PBEsol+DMFT run on Zn₃CoN (#123), [001] axis strained uniaxially by +1% finished: largest lasting moment of a d shell in the paramagnet = 0.440 μB, largest instantaneous moment of a d shell = 1.453 μB, mass enhancement of the quasiparticles = 1.659
PBEsol+DMFT run on CrCuSe4 (P2/m) finished: largest lasting moment of a d shell in the paramagnet = 3.131 μB, largest instantaneous moment of a d shell = 3.377 μB
PBEsol+DMFT run on VPd₂Cu (#139) finished: largest lasting moment of a d shell in the paramagnet = 1.382 μB, largest instantaneous moment of a d shell = 2.326 μB, mass enhancement of the quasiparticles = 2.221
PBEsol+DMFT run on Mg6NiPtPd4 (I4/mmm), +1.6% uniaxial strain along [001], other dimensions held finished: largest lasting moment of a d shell in the paramagnet = 0.067 μB, largest instantaneous moment of a d shell = 0.880 μB, mass enhancement of the quasiparticles = 1.082
PBEsol+DMFT run on BaIr2Ni (R3m) finished: largest lasting moment of a d shell in the paramagnet = 0.172 μB, largest instantaneous moment of a d shell = 1.028 μB, mass enhancement of the quasiparticles = 1.196
PBEsol+DMFT run on hexagonal InFeO3 (P63/mmc), at 12 GPa (remark: not the ground state) finished: largest lasting moment of a d shell in the paramagnet = 4.643 μB, largest instantaneous moment of a d shell = 4.676 μB
PBEsol+DMFT run on PbFe₂I₆ (#12), in the PbMn₂I₆ lattice finished: largest lasting moment of a d shell in the paramagnet = 3.891 μB, largest instantaneous moment of a d shell = 3.906 μB
PBEsol+DMFT run on CaNi₂PtAl₂ (#65) finished: largest lasting moment of a d shell in the paramagnet = 0.035 μB, largest instantaneous moment of a d shell = 0.946 μB, mass enhancement of the quasiparticles = 1.135